Simulation summary

When ZrFeK₂Se₄ [P2/m] is calculated with DFT-r2SCAN, the maximum atomic magnetic moment μ_max is 3.51 μ_B, the magnetization is 0.00 T and the energetic preference for ferromagnetism over the lowest-lying alternative ordering is -17 meV per magnetic atom.